heavily phosphorus-doped 3C-SiC (F-43m, doping concentration 1.5×10²¹ cm⁻³, 3.12% C-site substitution) (periodic dopants in the neutral charge state, lattice vectors of the r2SCAN-relaxed undoped host) was studied in r2SCAN (remark: not checked against measurements), where its spin–orbit coupling (SOC) contribution to the Fermi level position above the conduction band bottom for rigid-band filling of the pure host to the same electron density equals 0.000 eV.

Al-doped Si<sub>3</sub>Ge (P-4m2, 2.08% of Si sites substituted, 7.5×10²⁰ cm⁻³) (ordered alloy, periodic array of neutral dopants, site beside 2 Si and 2 Ge, at the undoped r2SCAN lattice, site symmetry mm2) was studied in r2SCAN (remark: not checked against measurements; another form is close in energy, and other methods may prefer it), where its SOC-induced change in E<sub>VBM</sub> − E<sub>F</sub> (undoped host, rigid-band approximation, same hole concentration) equals 0.036 eV.

SiGe (F-43m) with Ga replacing 3.7% of the Ge atoms (8.7×10²⁰ cm⁻³) (ordered alloy, periodic dopants in charge state q = 0, undoped lattice parameters from r2SCAN) was studied in r2SCAN (remark: not checked against measurements), where its SOC-induced change in E<sub>VBM</sub> − E<sub>F</sub> (undoped host, rigid-band approximation, same hole concentration) equals 0.055 eV.

2H-MoSe<sub>2</sub>:Cl (P63/mmc, 6.25% Se-site substitution, [Cl] = 2.0×10²¹ cm⁻³) (neutral impurities arranged periodically in the bulk layered host, at the pure host's r2SCAN+rVV10 lattice constants) was studied in r²SCAN on r²SCAN+rVV10 geometries (remark: not checked against measurements), where its spin–orbit coupling (SOC) contribution to the Fermi level position above the conduction band bottom for rigid-band filling of the pure host to the same electron density equals -0.002 eV.